crystal & symmetry & case & functional & remark & IP [eV] \\
\hline
Al2In3N2P3 & Imm2, orthorhombic & (100) surface plane, 7.5 Å thick & r²SCAN & - & 5.16 \\
Mo2STe3 & Pmn21 & sheet, 1 layer & r2SCAN+rVV10 & doubtful & 4.91 \\
ordered GaTe0.5S0.5 & - & neutral missing S atom (v_{S}) in a sheet, 32 atoms per supercell & r²SCAN & - & 5.45 \\
AlBN2 & R3m, rhombohedral & (11-20) surface plane, 8.5 Å thick & HSE06 & - & 5.78 \\
ordered Ga0.6Al0.4P & C2, monoclinic & (100) surface plane, 17.2 Å thick & r2SCAN+D3(BJ) & - & 5.06 \\
MoSTe & - & substitutional W on the Mo site (W_{Mo}) (8-fold site) in a sheet, sublattice concentration 1/12 & r²SCAN & - & 5.32 \\
TaCuRb2Se4 & Fddd, orthorhombic & (010) surface plane, 10.4 Å thick & PBEsol & - & 4.45 \\
ScInN2 & P3m1 & (11-20) surface, 7.1 Å film & N12 & - & 4.26 \\
AuCsClF2 & C2/m, monoclinic & (010) surface plane, 9.8 Å thick & r²SCAN & - & 6.39 \\
PdScP & Pnma, orthorhombic & (010) surface plane, 7.6 Å thick & r²SCAN & - & 4.19 \\
LiZnCl3 & - & neutral Cl vacancy (4-fold site) in a sheet, 40-atom cell & r2SCAN+rVV10 & doubtful & 5.28 \\
BaTa2O6 (barium metatantalate) & C2/m, monoclinic & (110) surface plane, 14.3 Å thick & PBEsol & - & 6.67 \\
Ge3O4 & - & thin film exposing the (010) face, with a thickness of about 12 Å & HSE06 & - & 6.34 \\
CoBaTe2O8 & C2/m, monoclinic & (100) surface plane, 8.4 Å thick & PBEsol & - & 5.46 \\
Cd3SSeTe & Imm2, orthorhombic & (100) surface plane, 4.4 Å thick & HSE06@PBE & - & 5.85 \\
BiSr2I & - & thin film exposing the (11-20) face, ca. 10 Å thick, in the ordered crystal's own setting, outermost Bi sites occupied by As & r²SCAN & - & 3.49 \\